DFT results

[r2SCAN] AuAlSe₂ (space group No. 122), cell parameters taken from AgAlSe₂: mh* (harmonic average over directions) = 0.267 m0
[r²SCAN+D3(BJ)] CaO₄ (space group No. 10): ΔEf = -1.08 eV per atom
[r²SCAN-L] HfZrSe₂Te₂ (space group No. 8): N(E) within ~0.2 eV of EF = 0.113 states/eV per atom
[PBEsol] GeNi₆Ga (space group No. 123): magnetic moment = 0.10 Bohr magnetons per atom
[SevenNet-0 (machine-learned potential)] RuCo₂Pt₅Ni₂ (space group No. 10): Hill shear modulus = 62.56 GPa, Young's modulus (Voigt–Reuss–Hill average) = 171.2 GPa, ν (Hill average) = 0.368, longitudinal sound velocity vl (polycrystalline) = 4.349 km s⁻¹, transverse sound velocity vt of the polycrystalline aggregate = 1.985 km s⁻¹, elastic Debye temperature θD = 278.2 K
[HSE06] TaNbO₅ (space group No. 129): ΔEf = -2.86 eV per atom
[rev-vdW-DF2] GaSeBr7 (space group Pc), -1% uniaxial strain along [100]: effective mass of electrons = 1.49 m0
[PBEsol] Fr₉SbAs₂ (space group No. 71): atomic volume = 46.2 Å³/atom
[HSE06] distorted-rutile NbO₂ (space group No. 88), +1% (001) biaxial strain, out-of-plane dimension fixed: computed band gap = 1.44 eV; vs lab value: unstrained NbO2 (I41/a): band gap 0.88 eV
[r2SCAN] SrV₁₀O₁₅ (space group No. 64), uniaxially strained by +1% along [010] (remark: doubtful): computed band gap = 0.00 eV
[r²SCAN+D3(BJ)] Hf₅S₂Se₆Te₂ (space group No. 156), under biaxial strain of +1.2% in the (0001) plane: N(E) within ~0.4 eV of EF = 0.163 states/eV per atom, energy difference ΔE with respect to the unstrained lattice = 2.917 meV/atom, ⟨σ∥⟩ (tension positive) = 1.568 GPa
[r²SCAN+D3(BJ)] C₂N₂O₆S₂ (space group No. 15) (remark: doubtful): mh* (harmonic average over directions) = 6.761 m0
[r2SCAN] Cd₂LuSbO₆ (space group No. 12): atomic volume = 12.8 Å³/atom
[MACE-MPA-0 (machine-learned potential)] Ba₄Hg₂AsP₃ (space group No. 1), P1 ordering, 44% unlike pairs: atomic volume = 31.8 Å³/atom
[HSE06] Mn₂NbTe₄ (space group No. 12): highest spin moment of any atom = 4.364 μ_B
[HSE06+D3(BJ)] Ti₃Se₄Te₂ (space group No. 156), at 3 GPa: N(E) within ~0.2 eV of EF = 0.167 states/eV per atom
[PET-MAD-S 1.6 (machine-learned potential)] W₅Nb (space group No. 123) (remark: without LO-TO splitting): highest phonon wavenumber at q = 0 (without LO–TO splitting) = 228 cm-1
[TM] In3GaTeSe3 (space group R3m): effective mass of electrons = 0.11 m0
[MVS] stannite Cu₂HgGeS₄ (space group No. 121), uniaxial ε_[100] = +2%, ε⊥ = 0: computed lowest direct bandgap = 0.793 eV; vs lab value: unstrained Cu2HgGeS4 (high-temperature orthorhombic, Pmn21): band gap 1.6 eV
[HSE06] NpSi (space group No. 11), under biaxial strain of +1.5% in the (100) plane: computed band gap = 0.00 eV
[r2SCAN] Hg3ZnSe2Te2 (space group R3m): ΔEf = -0.30 eV per atom
[PBEsol] Mg2Sc2Ti (space group I4/mmm): ΔEf = -0.01 eV per atom
[r²SCAN+D4] C₆H₄ClNO (space group No. 4): computed lowest direct bandgap = 0.906 eV
[rev-vdW-DF2] Ag₂MoBr₆ (space group No. 148), uniaxially strained by +0.5% along [112̄0]: atomic volume = 27.0 Å³/atom